Q: What does DFT (r2SCAN) give for NiZnSb (space group F-43m, no. 216)?
A: The shear modulus is 41.2 GPa, the Young's modulus is 110 GPa, the Poisson ratio is 0.34, the density is 8.03 g/cm³, the hydrostatic bulk modulus is 112 GPa and the universal anisotropy index is 0.09.

Q: What does r²SCAN+rVV10 give for KNa$_{3}$Al$_{4}$Se$_{6}$ (space group C2/m, no. 12)?
A: The electrons per atom (filled shells, K 3p) is 6.0, the band centre from the valence band top (filled shells, K 3p) is -13.88 eV, the electrons per atom (filled shells, Al 3p) is 1.8, the electrons per atom (filled shells, Se 4p) is 4.9 and the band centre from the valence band top (filled shells, Se 4p) is -2.74 eV.

Task: estimate the DFT (r2SCAN) result for Nd2Sn2O7 (space group Fd-3m).
Answer: mean Bader basin volume (Nd) 16.3 Å³, mean Bader basin volume (Sn) 10.1 Å³ and mean Bader basin volume (O) 13.8 Å³

Task: estimate the DFT (r2SCAN) result for Gd$_{2}$HfN$_{3}$ (space group P-3m1, no. 164).
Answer: electrons per atom (filled shells, N 2p) 4.1 and band centre from the Fermi level (filled shells, N 2p) -4.02 eV

Task: estimate the DFT (r2SCAN) result for BaRu$_{2}$In$_{9}$ (space group P6/mmm, no. 191).
Answer: electrons per atom (filled shells, In 5p) 2.0 and band centre from the Fermi level (filled shells, In 5p) -3.01 eV

Task: estimate the DFT (r2SCAN) result for CuMgRhF$_{6}$ (space group P4$_{2}$nm, no. 102).
Answer: energy above hull 109 meV/atom, cohesive energy 4.13 eV/atom and density 4.75 g/cm³

Q: What does r²SCAN+rVV10 give for Sb$_{4}$PTe$_{7}$ (space group P-3m1, no. 164)?
A: The states at the Fermi level per eV per atom of its element (Sb 5s) is 0.028, the states at the Fermi level per eV per atom of its element (Sb 5p) is 0.30, the states at the Fermi level per eV per atom of its element (P 3p) is 0.94, the states at the Fermi level per eV per atom of its element (Te 5s) is 0.024 and the states at the Fermi level per eV per atom of its element (Te 5p) is 0.22.

Q: What does DFT (r2SCAN) give for K$_{3}$Cu$_{8}$Te$_{2}$S$_{4}$ (space group C2/m, no. 12)?
A: The elastic constant (C11) is 56.1 GPa, the elastic constant (C12) is 26.2 GPa, the elastic constant (C13) is 31.2 GPa, the elastic constant (C22) is 94.8 GPa, the elastic constant (C23) is 27.1 GPa and the elastic constant (C33) is 81.5 GPa.

Q: What does DFT (r2SCAN) give for Y$_{5}$Se (space group Cm, no. 8)?
A: The resistivity times mean free path along worst axis is 80.6 ×10⁻¹⁶ Ω m² and the spin polarisation of current is -11 %.

Q: What does DFT (r2SCAN) give for La$_{2}$Ni$_{5}$Cu$_{5}$ (space group Pmmm, no. 47)?
A: The reflectance (450 nm) is 55 %, the reflectance (550 nm) is 58 %, the reflectance (633 nm) is 62 % and the reflectance (650 nm) is 63 %.

Q: What does DFT (r2SCAN) give for CaRh$_{3}$Si$_{2}$ (space group P6/mmm, no. 191)?
A: The field gradient Vzz (Si) is -3.32 ×10²¹ V/m² and the field gradient's asymmetry (Si) is 0.00.

Q: What does r²SCAN+rVV10 give for C$_{10}$H$_{6}$F$_{3}$N (space group P2$_{1}$2$_{1}$2$_{1}$, no. 19)?
A: The energy above hull is 304 meV/atom, the cohesive energy is 5.27 eV/atom and the density is 1.64 g/cm³.